Computed values

orthorhombic cadmium stannate, neutral Al interstitial defect, 28-atom cell, from the pure elements; vdW-DF3-opt2 (remark: doubtful: it includes the strain energy of another functional's geometry); E_f 0.6 eV
(10-10)-oriented LaNi2Ga surface (space group P63/mmc, no. 194), 14.4 Å film; HSEsol; calculated Eg 0.0 eV